{"compound": "low-density amorphous structure of InGaZnO4 at 5.53 grams per cubic centimetre", "system": "In atom (bonded to 6 O at 2.06 to 2.60 Å), defect-free, quenched sample 2", "method": "LAK on r²SCAN geometries", "remark": "such values missed their lab check, which had only other elements; a learned potential made the glass", "quadrupole coupling C_Q of ¹¹⁵In [MHz]": -166}